gaseous GeCp(OH), name: (cyclopentadienyl)(hydroxo)germanium
functional: binary-encounter-Bethe (BEB) theory on Hartree-Fock orbitals with an ωB97M-V threshold
remark: not checked against measurements
total electron-impact ionization cross section at 10 eV: 0.536 Å²
total electron-impact ionization cross section at 12 eV: 1.65 Å²
total electron-impact ionization cross section at 15 eV: 3.24 Å²
total electron-impact ionization cross section at 20 eV: 6.48 Å²
total electron-impact ionization cross section at 30 eV: 11.3 Å²
total electron-impact ionization cross section at 50 eV: 15.3 Å²

gas-phase ion-pair formation e⁻ + Rh(EtCp)(C2H4)2 → Rh(C2H4)2⁺ + EtCp⁻ + e⁻
functional: B2GP-PLYP-D3(BJ)//ωB97X-D3(BJ)
remark: not checked against measurements; a ground state's spin is unsure
thermochemical threshold energy at 0 K: 8.99 eV

gas-phase dissociation GeMe4 → GeMe3 + CH3
functional: r2SCAN-D4//ωB97X-D3(BJ)
remark: not checked against measurements
bond dissociation energy at 0 K: 3.17 eV

gaseous Ga(dmap)2(Me), from the crystal with space group P-1, 2 formula units per primitive cell
functional: rev-vdW-DF2
dipole moment: 0.46 D
lowest harmonic wavenumber: 33 cm-1
mean Ga-O bond length: 1.882 Å
mean Ga-C bond length: 1.977 Å
mean Ga-N bond length: 2.286 Å

gas-phase dissociation Mo(SiMe3)F5⁻ (in loosely held pieces) → Mo(SiMe3)F4⁻ + F
functional: ωB97M-V//ωB97X-D3(BJ)
remark: not checked against measurements; spin-contaminated; lacks the spin-orbit correction
dissociation energy at 0 K: 4.55 eV

amorphous SiO2 with 4.1 OH/nm², reaction [C4H12NSi]* + Mo(CO)6 → [C4H12NSi]Mo(CO)5* + CO at a full inhibitor layer of bis(dimethylamino)dimethylsilane (bound by SiMe2(NMe2)2 + H* → SiC4H12N* + C2H7N; 2.1 per nm²), 10 Pa gas pressure, 1.45 nm² cell
functional: transition-state theory on rev-vdW-DF2//r2SCAN+rVV10
remark: not checked against measurements; one patch of a glass that a learned potential made; the slab has a lower form; with estimated vibrations
log10 of the rate constant of the reaction from the adsorbed state in s⁻¹ (250 °C): -2.6

SiBr3I on (110)-oriented tetragonal MoSi2 with a mixed Mo/Si terminating layer
functional: r2SCAN+rVV10//rev-vdW-DF2
remark: the same calculation in rev-vdW-DF2 missed its lab check on binding energies
harmonic free energy of adsorption at 10 Pa (200 °C): -1.27 eV
harmonic free energy of adsorption at 10 Pa (300 °C): -1.01 eV
harmonic free energy of adsorption at 10 Pa (400 °C): -0.75 eV

5-layer stack of MoS2 in AbA CaC BcB CbC BcB stacking, stacking listed bottom to top, anions in uppercase
functional: HSE06 on r2SCAN+rVV10 geometries
remark: not checked against measurements
theoretical band gap: 1.51 eV

Ir(111) (clean surface), ordered monolayer of the phosphonic acid C8H19O3P (R-PO(OH)2 → RPO3H* + ½ H2, R = octyl), 5.24 molecules/nm², 1 per cell
functional: r2SCAN+rVV10 on rev-vdW-DF2 geometries
remark: not checked against measurements
work function of the uncoated surface: 5.64 eV

dissociation step *CH2CN → *CH2 + *CN on the (111) facet of NiSi terminated by both Ni and Si
functional: rev-vdW-DF2
remark: this method missed its lab check
activation barrier from the adsorbed reactant: 1.98 eV

CH3CHCH* → CH3CHC* + H* on Al/Co-terminated CoAl(110)
functional: rev-vdW-DF2
remark: not checked against measurements
reaction energy (each species adsorbed separately): -0.48 eV

the gas-phase dissociative electron attachment e⁻ + SiH(OEt) → SiH + OEt⁻
functional: r2SCAN-D4//ωB97X-D3(BJ)
remark: not checked against measurements
thermochemical threshold energy at 0 K: 2.89 eV